Relaxed structures from a DFT study of S on C's site at the Si core of the Lomer edge dislocation in SiC (F-43m)

They can include metastable forms and reference structures, such as a clean host or a free molecule. Learned potentials proposed many of the starting structures, and made any amorphous part.

The defect in the dipole's cell (C279SSi280, charge +1, net moment 1 μB), relaxed in r2SCAN:
560
Lattice="15.3561 -15.482 -1.5404 15.3562 15.482 1.5401 0 0 12.3218" pbc="T T T"
Si 15.318 -13.822 0.002
C 13.922 -12.653 0
C 16.983 -12.725 0
Si 15.752 -9.396 0
Si 18.832 -9.43 0.001
Si 12.741 -9.321 0
Si 9.731 -9.211 0
C 14.28 -8.265 0
C 17.316 -8.301 0
C 20.434 -8.342 0.001
C 8.188 -8.197 0
C 11.272 -8.209 0
Si 6.646 -5.173 0
Si 9.728 -5.167 0
Si 12.739 -5.077 0
Si 15.734 -4.989 0
Si 18.821 -4.943 0
Si 21.965 -4.871 0
Si 25.118 -4.874 0
C 8.183 -4.176 0
C 5.169 -4.069 0
C 11.198 -4.063 0
C 14.165 -3.907 0
C 17.215 -3.858 0
C 20.339 -3.786 0
C 26.743 -3.791 0
C 23.542 -3.688 0
Si 7.136 -1.219 0.001
Si 9.393 -1.068 0.001
Si 3.86 -0.9 0
Si 12.216 -0.687 0.001
Si 1.071 -0.617 0
Si 15.256 -0.586 0.001
Si 18.357 -0.515 0
Si 28.717 -0.523 0
Si 21.551 -0.363 0
Si 25.534 -0.365 0
C 15.071 -14.908 1.54
Si 14.078 -11.565 1.541
Si 17.128 -11.629 1.542
C 15.669 -10.489 1.54
C 18.76 -10.544 1.546
C 12.681 -10.376 1.54
Si 8.188 -7.189 1.541
Si 11.275 -7.19 1.541
Si 14.291 -7.198 1.54
Si 17.327 -7.188 1.54
Si 20.435 -7.192 1.542
Si 23.544 -7.194 1.542
C 6.639 -6.18 1.542
C 9.734 -6.178 1.541
C 12.779 -6.12 1.541
C 15.788 -6.081 1.54
C 18.867 -6.069 1.541
C 21.988 -6.027 1.541
Si 5.234 -3.049 1.55
Si 11.134 -3.029 1.545
Si 14.046 -2.826 1.541
Si 17.098 -2.758 1.541
Si 20.257 -2.663 1.541
Si 26.824 -2.667 1.541
Si 23.542 -2.533 1.541
C 9.608 -2.062 1.55
C 12.446 -1.762 1.542
C 15.465 -1.67 1.541
C 18.559 -1.61 1.541
C 28.518 -1.616 1.541
C 21.771 -1.478 1.54
C 25.313 -1.479 1.541
Si 3.056 1.597 1.549
Si 13.333 1.597 1.543
Si 16.42 1.661 1.541
Si 19.44 1.757 1.541
Si 27.651 1.757 1.54
Si 22.257 2.085 1.541
Si 24.835 2.085 1.54
C 11.595 2.662 1.542
C 14.762 2.757 1.541
C 17.816 2.829 1.541
C 20.702 3.047 1.541
C 26.39 3.047 1.541
C 23.546 3.322 1.541
Si 6.626 5.974 1.546
Si 9.754 5.963 1.543
Si 12.901 6.04 1.541
Si 15.981 6.081 1.541
Si 18.992 6.158 1.541
Si 22.003 6.27 1.541
C 8.191 7.124 1.542
C 11.298 7.133 1.54
C 14.414 7.173 1.54
C 17.452 7.213 1.54
C 20.46 7.271 1.54
Si 18.983 10.392 1.54
Si 12.901 10.529 1.54
Si 15.98 10.473 1.54
C 14.505 11.612 1.54
C 17.548 11.553 1.54
Si 8.195 -3.197 1.558
C 6.755 -2.07 1.564
C 3.885 -1.815 1.576
Si 10.166 1.436 1.55
C 8.198 2.46 1.567
C 4.81 2.691 1.558
Si 6.369 1.657 1.789
Si 15.317 -13.82 3.081
C 13.92 -12.653 3.081
C 16.974 -12.723 3.08
Si 15.751 -9.395 3.081
Si 18.828 -9.425 3.085
Si 12.741 -9.321 3.081
Si 9.731 -9.211 3.081
C 14.279 -8.265 3.081
C 17.313 -8.297 3.082
C 20.432 -8.339 3.083
C 8.188 -8.198 3.081
C 11.272 -8.209 3.081
Si 6.646 -5.175 3.086
Si 9.73 -5.171 3.085
Si 12.739 -5.077 3.083
Si 15.734 -4.988 3.081
Si 18.821 -4.942 3.081
Si 21.966 -4.87 3.081
Si 25.119 -4.873 3.081
C 8.186 -4.187 3.091
C 5.172 -4.072 3.088
C 11.198 -4.065 3.084
C 14.164 -3.907 3.081
C 17.214 -3.857 3.081
C 20.339 -3.786 3.081
C 26.745 -3.79 3.081
C 23.543 -3.687 3.081
Si 7.047 -1.035 3.093
Si 9.346 -1.044 3.086
Si 4.167 -0.684 3.092
Si 12.206 -0.681 3.083
Si 1.116 -0.595 3.083
Si 15.254 -0.584 3.082
Si 18.357 -0.515 3.081
Si 28.73 -0.52 3.081
Si 21.552 -0.363 3.081
Si 25.537 -0.365 3.081
C 5.923 0.396 3.104
C 10.478 0.378 3.084
C 2.806 0.514 3.081
C 13.576 0.515 3.081
C 16.664 0.576 3.081
C 19.762 0.673 3.081
C 27.33 0.673 3.081
C 22.727 1.069 3.081
C 24.364 1.069 3.081
Si 8.206 3.631 3.112
Si 4.909 3.801 3.105
Si 11.471 3.768 3.085
Si 14.608 3.85 3.082
Si 17.658 3.915 3.081
Si 20.61 4.097 3.081
Si 26.482 4.098 3.081
Si 23.546 4.285 3.081
C 6.603 4.812 3.09
C 9.786 4.804 3.087
C 12.97 4.923 3.081
C 16.066 4.99 3.081
C 19.054 5.105 3.081
C 22.014 5.267 3.081
C 25.077 5.268 3.081
Si 11.293 8.283 3.082
Si 14.398 8.283 3.082
Si 17.438 8.277 3.082
Si 20.457 8.287 3.082
C 12.859 9.405 3.081
C 15.935 9.389 3.083
C 18.949 9.356 3.083
C 9.742 9.453 3.082
Si 17.64 12.614 3.097
Si 14.614 12.711 3.084
C 16.243 13.793 3.088
C 15.072 -14.907 4.621
Si 14.077 -11.565 4.621
Si 17.128 -11.628 4.621
C 15.669 -10.489 4.621
C 18.762 -10.549 4.621
C 12.681 -10.376 4.621
Si 8.189 -7.191 4.622
Si 11.276 -7.192 4.622
Si 14.29 -7.197 4.621
Si 17.325 -7.185 4.621
Si 20.434 -7.189 4.621
Si 23.545 -7.192 4.621
C 6.64 -6.184 4.624
C 9.735 -6.182 4.623
C 12.779 -6.121 4.622
C 15.787 -6.079 4.621
C 18.866 -6.067 4.621
C 21.989 -6.025 4.621
Si 8.188 -3.178 4.625
Si 5.249 -3.022 4.623
Si 11.128 -3.021 4.623
Si 14.044 -2.823 4.622
Si 17.098 -2.757 4.621
Si 20.257 -2.662 4.621
Si 26.83 -2.665 4.621
Si 23.543 -2.533 4.621
C 9.605 -2.052 4.623
C 6.77 -2.049 4.622
C 3.929 -1.764 4.623
C 12.445 -1.76 4.622
C 15.464 -1.67 4.621
C 18.559 -1.61 4.621
C 28.528 -1.613 4.621
C 21.772 -1.478 4.621
C 25.317 -1.479 4.621
Si 10.145 1.442 4.626
Si 3.053 1.605 4.626
Si 13.33 1.598 4.622
Si 16.419 1.661 4.621
Si 19.44 1.757 4.621
Si 27.652 1.758 4.621
Si 22.257 2.084 4.621
Si 24.835 2.085 4.621
C 8.195 2.428 4.627
C 4.785 2.668 4.627
C 11.595 2.659 4.622
C 14.762 2.757 4.621
C 17.816 2.828 4.621
C 20.702 3.046 4.621
C 26.389 3.047 4.621
C 23.546 3.321 4.621
Si 6.624 5.973 4.628
Si 9.757 5.967 4.627
Si 12.902 6.041 4.622
Si 15.982 6.081 4.622
Si 18.993 6.157 4.621
Si 22.003 6.27 4.621
C 8.191 7.126 4.624
C 11.301 7.136 4.623
C 14.415 7.174 4.622
C 17.453 7.212 4.622
C 20.461 7.27 4.621
Si 18.987 10.394 4.627
Si 12.903 10.53 4.622
Si 15.983 10.474 4.627
C 14.508 11.612 4.623
C 17.55 11.551 4.634
Si 6.245 1.46 4.65
Si 15.317 -13.82 6.161
C 13.92 -12.653 6.161
C 16.974 -12.723 6.162
Si 15.751 -9.395 6.161
Si 18.828 -9.425 6.157
Si 12.741 -9.322 6.161
Si 9.732 -9.212 6.161
C 14.279 -8.266 6.161
C 17.313 -8.297 6.16
C 20.432 -8.339 6.159
C 8.189 -8.2 6.161
C 11.273 -8.211 6.161
Si 6.648 -5.169 6.161
Si 9.728 -5.167 6.161
Si 12.738 -5.075 6.161
Si 15.733 -4.987 6.162
Si 18.821 -4.942 6.161
Si 21.966 -4.87 6.161
Si 25.121 -4.872 6.161
C 8.186 -4.18 6.161
C 5.178 -4.064 6.161
C 11.197 -4.062 6.162
C 14.164 -3.907 6.162
C 17.214 -3.857 6.162
C 20.339 -3.785 6.161
C 26.748 -3.789 6.161
C 23.544 -3.687 6.161
Si 7.04 -1.039 6.161
Si 9.341 -1.04 6.162
Si 4.173 -0.68 6.161
Si 12.201 -0.679 6.161
Si 1.125 -0.587 6.161
Si 15.252 -0.584 6.161
Si 18.356 -0.515 6.161
Si 28.733 -0.517 6.161
Si 21.552 -0.363 6.161
Si 25.538 -0.364 6.161
C 5.901 0.379 6.162
C 10.477 0.378 6.161
C 2.803 0.516 6.161
C 13.575 0.515 6.161
C 16.664 0.576 6.161
C 19.762 0.673 6.161
C 27.33 0.673 6.161
C 22.727 1.069 6.161
C 24.364 1.068 6.161
Si 8.194 3.601 6.162
Si 4.909 3.78 6.162
Si 11.467 3.767 6.161
Si 14.608 3.849 6.161
Si 17.658 3.914 6.161
Si 20.61 4.096 6.161
Si 26.482 4.098 6.161
Si 23.546 4.285 6.161
C 6.599 4.801 6.162
C 9.781 4.797 6.162
C 12.969 4.922 6.161
C 16.066 4.989 6.161
C 19.054 5.104 6.161
C 22.015 5.266 6.161
C 25.077 5.267 6.161
Si 11.296 8.286 6.162
Si 14.4 8.283 6.163
Si 17.44 8.277 6.163
Si 20.457 8.286 6.163
C 12.862 9.406 6.162
C 15.937 9.388 6.165
C 18.951 9.354 6.165
C 9.743 9.455 6.162
Si 14.63 12.718 6.161
Si 17.683 12.651 6.164
C 16.265 13.806 6.162
C 15.071 -14.908 7.702
Si 14.078 -11.565 7.701
Si 17.128 -11.629 7.7
C 15.67 -10.489 7.702
C 18.76 -10.544 7.697
C 12.681 -10.376 7.702
Si 8.189 -7.191 7.7
Si 11.276 -7.192 7.701
Si 14.291 -7.198 7.701
Si 17.327 -7.188 7.702
Si 20.436 -7.192 7.7
Si 23.544 -7.194 7.7
C 6.64 -6.184 7.699
C 9.735 -6.182 7.7
C 12.78 -6.121 7.701
C 15.788 -6.081 7.702
C 18.867 -6.069 7.701
C 21.989 -6.027 7.701
Si 8.188 -3.178 7.697
Si 5.249 -3.022 7.699
Si 11.128 -3.021 7.7
Si 14.044 -2.823 7.701
Si 17.098 -2.757 7.702
Si 20.257 -2.662 7.702
Si 26.83 -2.666 7.701
Si 23.543 -2.533 7.702
C 9.604 -2.052 7.7
C 6.77 -2.049 7.701
C 3.928 -1.764 7.699
C 12.445 -1.76 7.701
C 15.464 -1.67 7.701
C 18.559 -1.61 7.702
C 28.528 -1.614 7.701
C 21.772 -1.478 7.702
C 25.317 -1.479 7.701
Si 10.145 1.442 7.697
Si 6.246 1.459 7.673
Si 3.053 1.605 7.697
Si 13.329 1.598 7.701
Si 16.419 1.661 7.701
Si 19.44 1.757 7.701
Si 27.652 1.758 7.701
Si 22.257 2.085 7.701
Si 24.835 2.085 7.701
C 8.194 2.428 7.695
C 4.785 2.668 7.696
C 11.594 2.659 7.701
C 14.762 2.757 7.701
C 17.816 2.828 7.702
C 20.702 3.046 7.701
C 26.39 3.047 7.701
C 23.546 3.321 7.701
Si 6.624 5.973 7.695
Si 9.757 5.967 7.696
Si 12.901 6.04 7.701
Si 15.981 6.079 7.701
Si 18.993 6.156 7.701
Si 22.003 6.268 7.701
C 8.191 7.126 7.699
C 11.301 7.136 7.7
C 14.414 7.172 7.701
C 17.453 7.21 7.701
C 20.461 7.267 7.701
Si 18.994 10.402 7.701
Si 12.907 10.532 7.702
Si 15.994 10.484 7.701
C 14.515 11.617 7.702
C 17.565 11.567 7.701
Si 15.317 -13.822 9.24
C 13.922 -12.653 9.242
C 16.983 -12.725 9.242
Si 15.752 -9.396 9.242
Si 18.832 -9.43 9.241
Si 12.741 -9.322 9.242
Si 9.732 -9.211 9.242
C 14.28 -8.266 9.242
C 17.316 -8.301 9.242
C 20.434 -8.342 9.241
C 8.189 -8.198 9.242
C 11.273 -8.209 9.242
Si 6.646 -5.175 9.237
Si 9.73 -5.171 9.238
Si 12.739 -5.077 9.24
Si 15.734 -4.988 9.242
Si 18.821 -4.943 9.242
Si 21.966 -4.871 9.241
Si 25.119 -4.874 9.241
C 8.186 -4.187 9.232
C 5.172 -4.072 9.234
C 11.198 -4.065 9.238
C 14.165 -3.907 9.241
C 17.215 -3.858 9.242
C 20.339 -3.786 9.242
C 26.745 -3.791 9.241
C 23.543 -3.688 9.242
Si 7.047 -1.035 9.23
Si 9.346 -1.044 9.238
Si 4.166 -0.685 9.231
Si 12.206 -0.681 9.239
Si 1.115 -0.595 9.24
Si 15.254 -0.584 9.241
Si 18.357 -0.515 9.242
Si 28.73 -0.52 9.241
Si 21.552 -0.363 9.242
Si 25.537 -0.365 9.242
C 5.923 0.396 9.219
C 10.478 0.378 9.239
C 2.805 0.514 9.242
C 13.576 0.515 9.242
C 16.664 0.576 9.242
C 19.762 0.673 9.242
C 27.329 0.673 9.242
C 22.727 1.069 9.242
C 24.364 1.069 9.242
Si 8.205 3.631 9.211
Si 4.909 3.8 9.219
Si 11.47 3.768 9.238
Si 14.608 3.849 9.241
Si 17.658 3.914 9.242
Si 20.61 4.097 9.242
Si 26.482 4.098 9.242
Si 23.546 4.285 9.242
C 6.603 4.812 9.233
C 9.785 4.803 9.236
C 12.97 4.922 9.241
C 16.066 4.989 9.242
C 19.054 5.104 9.242
C 22.015 5.266 9.242
C 25.077 5.267 9.242
Si 11.294 8.283 9.241
Si 14.4 8.282 9.24
Si 17.44 8.277 9.239
Si 20.457 8.286 9.24
C 12.861 9.405 9.241
C 15.937 9.388 9.238
C 18.951 9.354 9.238
C 9.743 9.453 9.241
Si 14.63 12.718 9.242
Si 17.682 12.651 9.238
C 16.265 13.805 9.241
Si 6.367 1.657 10.535
C 3.884 -1.816 10.745
C 15.054 -14.909 10.782
Si 14.08 -11.565 10.782
Si 17.136 -11.631 10.782
C 18.771 -10.556 10.782
C 15.674 -10.491 10.782
C 12.683 -10.376 10.782
Si 8.188 -7.189 10.782
Si 11.275 -7.19 10.782
Si 14.291 -7.198 10.782
Si 17.327 -7.188 10.782
Si 20.436 -7.192 10.782
Si 23.544 -7.194 10.782
C 6.639 -6.18 10.781
C 9.734 -6.178 10.782
C 12.779 -6.12 10.782
C 15.789 -6.081 10.782
C 18.867 -6.069 10.782
C 21.988 -6.028 10.782
Si 8.195 -3.197 10.765
Si 5.234 -3.049 10.773
Si 11.134 -3.029 10.778
Si 14.046 -2.825 10.781
Si 17.099 -2.758 10.782
Si 20.257 -2.663 10.782
Si 26.823 -2.667 10.781
Si 23.542 -2.533 10.782
C 6.755 -2.07 10.759
C 9.608 -2.062 10.774
C 12.446 -1.762 10.781
C 15.465 -1.67 10.782
C 18.559 -1.61 10.782
C 28.518 -1.616 10.781
C 21.771 -1.478 10.782
C 25.313 -1.48 10.782
Si 10.167 1.435 10.773
Si 3.055 1.597 10.774
Si 13.333 1.597 10.78
Si 16.42 1.661 10.782
Si 19.44 1.757 10.782
Si 27.651 1.757 10.782
Si 22.257 2.085 10.782
Si 24.835 2.085 10.782
C 8.197 2.459 10.756
C 4.809 2.69 10.766
C 11.595 2.661 10.781
C 14.762 2.757 10.782
C 17.816 2.828 10.782
C 20.702 3.047 10.782
C 26.39 3.047 10.782
C 23.546 3.322 10.782
Si 6.626 5.974 10.777
Si 9.754 5.963 10.78
Si 12.901 6.04 10.781
Si 15.981 6.081 10.781
Si 18.993 6.157 10.782
Si 22.003 6.27 10.782
C 8.191 7.124 10.781
C 11.299 7.133 10.782
C 14.414 7.173 10.781
C 17.453 7.212 10.781
C 20.46 7.27 10.782
Si 18.987 10.394 10.776
Si 12.903 10.529 10.78
Si 15.982 10.474 10.775
C 14.507 11.612 10.779
C 17.55 11.55 10.769
C 10.472 0.383 12.322
C 2.772 0.514 12.322
S 5.887 0.453 12.323
C 13.577 0.516 12.322
C 16.665 0.576 12.322
C 19.762 0.673 12.322
C 27.323 0.673 12.322
C 22.726 1.069 12.322
C 24.362 1.069 12.322
Si 8.188 3.623 12.323
Si 4.93 3.79 12.323
Si 11.467 3.766 12.322
Si 14.608 3.849 12.322
Si 17.658 3.915 12.322
Si 20.61 4.097 12.322
Si 26.483 4.098 12.322
Si 23.546 4.285 12.322
C 6.606 4.809 12.323
C 9.777 4.793 12.322
C 12.968 4.921 12.322
C 16.065 4.99 12.322
C 19.054 5.105 12.322
C 22.015 5.267 12.322
C 25.077 5.268 12.322
Si 11.293 8.283 12.322
Si 14.398 8.282 12.321
Si 17.438 8.277 12.321
Si 20.457 8.287 12.321
C 12.859 9.404 12.321
C 15.935 9.389 12.32
C 18.949 9.356 12.32
C 9.742 9.452 12.322
Si 17.64 12.613 12.305
Si 14.613 12.71 12.318
C 16.242 13.793 12.315
